Relaxed structures from a DFT study of MoCl5 adsorbed on chlorinated rutile TiO2(110), with 2.6 terminal Cl and 2.6 bridging Cl per nm²

They can include metastable forms and reference structures, such as a clean host or a free molecule. Learned potentials proposed many of the starting structures, and made any amorphous part.

A slab (Cl11H12MoO75Ti36, net moment 1 μB), relaxed in r2SCAN+rVV10 with the first 54 atoms held:
135
Lattice="10.9719 0 0 3.3121 10.4601 0 0 0 32" pbc="T T F"
H 0.694 0.504 5
H 3.074 2.247 5
H 5.455 3.991 5
H 7.835 5.734 5
H 10.216 7.477 5
H 12.597 9.221 5
H 6.2 1.511 5.433
O 2.484 1.582 5.391
O 4.865 3.325 5.391
H 8.581 3.255 5.433
H 10.962 4.998 5.433
O 7.245 5.068 5.391
H 2.371 6.741 5.433
O 9.626 6.812 5.391
H 4.751 8.485 5.433
O 12.007 8.555 5.391
H 7.132 10.228 5.433
O 3.415 10.299 5.391
O 6.676 0.872 6.001
O 9.057 2.615 6.001
O 11.438 4.358 6.001
O 2.846 6.102 6.001
O 5.227 7.845 6.001
O 7.608 9.588 6.001
Ti 0 0 7.27
Ti 5.486 0 7.27
O 9.032 0.152 7.27
O 4.321 1.591 7.27
Ti 2.381 1.743 7.27
Ti 7.867 1.743 7.27
O 11.413 1.895 7.27
O 6.701 3.335 7.27
Ti 4.761 3.487 7.27
Ti 10.247 3.487 7.27
O 2.821 3.639 7.27
O 9.082 5.078 7.27
Ti 1.656 5.23 7.27
Ti 7.142 5.23 7.27
O 5.202 5.382 7.27
O 11.463 6.821 7.27
Ti 4.037 6.973 7.27
Ti 9.523 6.973 7.27
O 7.583 7.125 7.27
O 2.871 8.565 7.27
Ti 6.417 8.717 7.27
Ti 11.903 8.717 7.27
O 9.963 8.869 7.27
O 5.252 10.308 7.27
O 6.676 0.872 8.538
O 9.057 2.615 8.538
O 11.438 4.358 8.538
O 2.846 6.102 8.538
O 5.227 7.845 8.538
O 7.608 9.588 8.538
O 2.413 1.737 9.301
O 4.765 3.452 9.287
O 7.166 5.216 9.267
O 9.561 6.975 9.287
O 11.915 8.705 9.292
O 3.338 10.451 9.279
Ti 5.915 4.31 10.435
Ti 13.106 9.568 10.406
O 8.628 0.708 10.533
Ti 1.281 0.914 10.495
O 11 2.449 10.528
Ti 9.074 2.618 10.546
O 7.14 2.749 10.547
O 2.42 4.2 10.53
O 9.506 4.487 10.543
O 4.802 5.946 10.517
Ti 2.858 6.092 10.535
Ti 8.378 6.126 10.462
O 11.893 6.242 10.537
O 7.182 7.689 10.522
O 3.302 7.99 10.535
O 9.566 9.436 10.545
Ti 7.615 9.588 10.517
O 5.691 9.731 10.543
Ti 6.7 0.847 10.579
O 4.766 1.007 10.571
Ti 11.465 4.343 10.591
Ti 5.238 7.831 10.637
Ti 10.696 7.796 10.645
Ti 3.599 2.615 10.716
O 2.387 1.722 11.846
O 4.802 3.502 11.823
O 7.163 5.22 11.751
O 9.518 6.966 11.813
O 11.927 8.712 11.847
O 3.311 10.457 11.801
O 11.471 4.337 12.495
O 2.846 6.087 12.478
O 5.235 7.843 12.536
O 7.624 9.566 12.51
O 6.723 0.852 12.582
O 9.085 2.563 12.565
Ti 7.167 5.221 13.516
Ti 3.336 10.444 13.588
Ti 7.902 1.739 13.682
Ti 11.915 8.693 13.711
O 4.375 1.6 13.844
O 6.757 3.336 13.801
O 2.875 3.604 13.839
O 9.081 5.06 13.777
O 5.264 5.401 13.759
O 11.444 6.816 13.837
Ti 3.944 6.871 13.755
O 7.553 7.081 13.808
O 2.899 8.569 13.818
Ti 6.49 8.755 13.771
O 5.239 10.278 13.831
O 9.054 0.126 13.881
O 11.433 1.863 13.863
Ti 10.407 3.562 13.852
Ti 1.69 5.222 13.947
O 9.997 8.843 13.878
Ti 8.717 10.384 13.914
Ti 2.412 1.74 14.006
Ti 4.808 3.502 13.986
Ti 9.519 6.936 14.025
O 11.479 4.358 15.03
O 2.88 6.087 14.987
O 7.585 9.549 14.998
Cl 9.069 2.704 15.64
Cl 6.676 0.802 15.667
Cl 5.209 7.799 15.701
Cl 2.497 1.718 16.23
Cl 4.979 3.75 16.2
Cl 9.301 6.808 16.232
Cl 12.053 8.4 16.342
Cl 10.967 0.076 16.402
Mo 3.07 8.689 17.696
Cl 3.211 6.498 17.956
Cl 4.943 9.238 18.851
Cl 12.702 9.326 19.346

A slab (Cl11H12MoO75Ti36, net moment 1 μB), relaxed in r2SCAN+rVV10 with the first 54 atoms held:
135
Lattice="10.9719 0 0 3.3121 10.4601 0 0 0 32" pbc="T T F"
H 0.694 0.504 5
H 3.074 2.247 5
H 5.455 3.991 5
H 7.835 5.734 5
H 10.216 7.477 5
H 12.597 9.221 5
H 6.2 1.511 5.433
O 2.484 1.582 5.391
O 4.865 3.325 5.391
H 8.581 3.255 5.433
H 10.962 4.998 5.433
O 7.245 5.068 5.391
H 2.371 6.741 5.433
O 9.626 6.812 5.391
H 4.751 8.485 5.433
O 12.007 8.555 5.391
H 7.132 10.228 5.433
O 3.415 10.299 5.391
O 6.676 0.872 6.001
O 9.057 2.615 6.001
O 11.438 4.358 6.001
O 2.846 6.102 6.001
O 5.227 7.845 6.001
O 7.608 9.588 6.001
Ti 0 0 7.27
Ti 5.486 0 7.27
O 9.032 0.152 7.27
O 4.321 1.591 7.27
Ti 2.381 1.743 7.27
Ti 7.867 1.743 7.27
O 11.413 1.895 7.27
O 6.701 3.335 7.27
Ti 4.761 3.487 7.27
Ti 10.247 3.487 7.27
O 2.821 3.639 7.27
O 9.082 5.078 7.27
Ti 1.656 5.23 7.27
Ti 7.142 5.23 7.27
O 5.202 5.382 7.27
O 11.463 6.821 7.27
Ti 4.037 6.973 7.27
Ti 9.523 6.973 7.27
O 7.583 7.125 7.27
O 2.871 8.565 7.27
Ti 6.417 8.717 7.27
Ti 11.903 8.717 7.27
O 9.963 8.869 7.27
O 5.252 10.308 7.27
O 6.676 0.872 8.538
O 9.057 2.615 8.538
O 11.438 4.358 8.538
O 2.846 6.102 8.538
O 5.227 7.845 8.538
O 7.608 9.588 8.538
O 2.421 1.744 9.294
O 4.766 3.456 9.292
O 7.168 5.217 9.272
O 9.559 6.978 9.298
O 11.905 8.697 9.299
O 3.331 10.449 9.274
Ti 8.361 6.105 10.423
Ti 13.107 9.568 10.42
O 8.628 0.709 10.53
Ti 1.288 0.914 10.472
O 11 2.45 10.524
O 7.136 2.751 10.544
O 2.419 4.201 10.534
Ti 5.896 4.297 10.465
O 9.505 4.494 10.54
O 4.802 5.945 10.52
O 11.892 6.248 10.538
O 7.189 7.686 10.527
O 3.301 7.992 10.538
O 9.566 9.433 10.546
Ti 7.618 9.575 10.534
O 5.69 9.729 10.537
Ti 6.689 0.856 10.566
O 4.765 1.007 10.572
Ti 9.078 2.611 10.553
Ti 11.461 4.349 10.589
Ti 2.866 6.088 10.555
Ti 10.738 7.826 10.632
Ti 3.588 2.61 10.725
Ti 5.238 7.833 10.654
O 2.378 1.716 11.833
O 4.798 3.499 11.832
O 7.162 5.228 11.762
O 9.536 6.962 11.849
O 3.316 10.45 11.77
O 11.919 8.72 11.855
O 11.471 4.353 12.488
O 2.858 6.092 12.488
O 5.248 7.834 12.538
O 7.615 9.558 12.51
O 6.714 0.861 12.573
O 9.072 2.587 12.55
Ti 7.152 5.22 13.529
Ti 3.338 10.443 13.538
Ti 7.885 1.757 13.675
O 9.071 0.155 13.85
O 11.416 1.855 13.814
O 6.747 3.345 13.826
Ti 10.404 3.557 13.845
O 9.079 5.052 13.779
O 5.258 5.39 13.788
Ti 3.935 6.906 13.803
Ti 9.566 6.925 13.799
O 7.582 7.076 13.833
O 2.898 8.583 13.816
Ti 6.492 8.713 13.833
Ti 11.892 8.737 13.789
O 5.228 10.27 13.818
O 4.337 1.595 13.862
O 2.858 3.592 13.856
Ti 1.712 5.205 13.942
O 11.467 6.838 13.862
O 9.984 8.842 13.872
Ti 8.685 10.405 13.879
Ti 2.38 1.705 14.041
Ti 4.781 3.516 14.028
O 11.483 4.351 15.012
O 2.879 6.086 15.002
O 7.595 9.561 15.005
Cl 6.662 0.862 15.613
Cl 9.12 2.649 15.632
Cl 5.234 7.82 15.664
Cl 2.254 1.605 16.245
Cl 4.882 3.697 16.233
Cl 9.339 6.667 16.243
Cl 12.151 8.811 16.285
Cl 12.17 5.847 17.614
Cl 9.364 9.302 18.008
Mo 10.847 7.601 18.087
Cl 9.658 6.447 19.628
Cl 12.197 8.556 19.617

A slab (Cl11H12MoO75Ti36, net moment 1 μB), relaxed in r2SCAN+rVV10 with the first 54 atoms held:
135
Lattice="10.9719 0 0 3.3121 10.4601 0 0 0 32" pbc="T T F"
H 0.694 0.504 5
H 3.074 2.247 5
H 5.455 3.991 5
H 7.835 5.734 5
H 10.216 7.477 5
H 12.597 9.221 5
H 6.2 1.511 5.433
O 2.484 1.582 5.391
O 4.865 3.325 5.391
H 8.581 3.255 5.433
H 10.962 4.998 5.433
O 7.245 5.068 5.391
H 2.371 6.741 5.433
O 9.626 6.812 5.391
H 4.751 8.485 5.433
O 12.007 8.555 5.391
H 7.132 10.228 5.433
O 3.415 10.299 5.391
O 6.676 0.872 6.001
O 9.057 2.615 6.001
O 11.438 4.358 6.001
O 2.846 6.102 6.001
O 5.227 7.845 6.001
O 7.608 9.588 6.001
Ti 0 0 7.27
Ti 5.486 0 7.27
O 9.032 0.152 7.27
O 4.321 1.591 7.27
Ti 2.381 1.743 7.27
Ti 7.867 1.743 7.27
O 11.413 1.895 7.27
O 6.701 3.335 7.27
Ti 4.761 3.487 7.27
Ti 10.247 3.487 7.27
O 2.821 3.639 7.27
O 9.082 5.078 7.27
Ti 1.656 5.23 7.27
Ti 7.142 5.23 7.27
O 5.202 5.382 7.27
O 11.463 6.821 7.27
Ti 4.037 6.973 7.27
Ti 9.523 6.973 7.27
O 7.583 7.125 7.27
O 2.871 8.565 7.27
Ti 6.417 8.717 7.27
Ti 11.903 8.717 7.27
O 9.963 8.869 7.27
O 5.252 10.308 7.27
O 6.676 0.872 8.538
O 9.057 2.615 8.538
O 11.438 4.358 8.538
O 2.846 6.102 8.538
O 5.227 7.845 8.538
O 7.608 9.588 8.538
O 2.422 1.745 9.294
O 4.767 3.457 9.292
O 7.168 5.218 9.272
O 9.558 6.978 9.298
O 11.904 8.698 9.299
O 3.33 10.45 9.273
Ti 8.359 6.107 10.425
Ti 13.107 9.57 10.417
O 8.628 0.709 10.529
Ti 1.289 0.914 10.473
O 11 2.451 10.524
O 7.136 2.751 10.543
O 2.419 4.202 10.534
Ti 5.897 4.298 10.465
O 9.505 4.494 10.54
O 4.803 5.946 10.52
O 11.893 6.249 10.537
O 7.188 7.686 10.527
O 3.3 7.992 10.536
O 9.566 9.434 10.546
Ti 7.62 9.577 10.535
O 5.69 9.73 10.535
Ti 6.691 0.855 10.566
O 4.765 1.008 10.571
Ti 9.078 2.614 10.552
Ti 11.463 4.348 10.589
Ti 2.868 6.089 10.554
Ti 10.738 7.822 10.631
Ti 3.589 2.61 10.725
Ti 5.238 7.836 10.654
O 2.378 1.718 11.833
O 4.799 3.499 11.832
O 7.163 5.228 11.762
O 9.536 6.963 11.848
O 3.316 10.451 11.77
O 11.919 8.72 11.856
O 9.071 2.585 12.55
O 11.471 4.353 12.488
O 2.858 6.093 12.488
O 5.245 7.838 12.538
O 7.614 9.56 12.509
O 6.715 0.861 12.573
Ti 7.158 5.222 13.53
Ti 3.34 10.447 13.538
Ti 7.885 1.758 13.675
O 11.416 1.857 13.812
O 6.747 3.346 13.827
Ti 10.399 3.565 13.846
O 9.079 5.052 13.777
O 5.258 5.391 13.789
Ti 3.939 6.901 13.802
Ti 9.571 6.939 13.802
O 7.58 7.078 13.829
O 2.897 8.584 13.819
Ti 6.492 8.713 13.832
Ti 11.904 8.739 13.784
O 5.227 10.272 13.818
O 9.072 0.155 13.851
O 4.336 1.597 13.862
O 2.858 3.593 13.857
Ti 1.712 5.205 13.942
O 11.466 6.838 13.863
O 9.983 8.842 13.872
Ti 8.683 10.408 13.879
Ti 2.378 1.708 14.043
Ti 4.783 3.516 14.029
O 11.481 4.353 15.012
O 2.879 6.087 15.001
O 7.595 9.561 15.005
Cl 6.661 0.862 15.613
Cl 9.122 2.646 15.633
Cl 5.233 7.823 15.664
Cl 2.253 1.606 16.247
Cl 4.883 3.697 16.234
Cl 9.33 6.667 16.237
Cl 12.146 8.812 16.289
Cl 12.158 5.846 17.614
Cl 9.355 9.303 18.004
Mo 10.84 7.604 18.087
Cl 9.65 6.453 19.63
Cl 12.192 8.56 19.612
